| formula | symmetry | theory | remark | energy of formation [eV/atom] |
|---|---|---|---|---|
| AlAu12InPd2 | Cmmm, No. 65 | MS-PBEl | doubtful: it includes the strain energy of another functional's geometry | -0.20 |